First-principles data

Crystal, Symmetry, Case, Method, (V − V0)/V0 [%]
Mg2SeTe, R-3m, at 4 GPa, r2SCAN, -5.934
tetragonal NPSc2, "P4/mmm, No. 123", pressurized to 4.5 GPa, r2SCAN, -3.184
1T-PtS2, "P-3m1, No. 164", pressurized to 3 GPa, r2SCAN+D3(BJ), -7.763
trigonal Al2BP3, "P3m1, No. 156", pressurized to 1.5 GPa, r2SCAN, -1.436
rhombohedral AlIn2N5Sc2, "R-3m, No. 166", pressurized to 4.5 GPa, r2SCAN, -2.019
rhombohedral Ba2FN, "R-3m, No. 166", pressurized to 8 GPa, r2SCAN, -10.96
tetragonal Ge7Si, "P-4m2, No. 115", pressurized to 4 GPa, HSE06, -4.617
PbSnSSe, R3m, at 1.5 GPa, r2SCAN, -2.639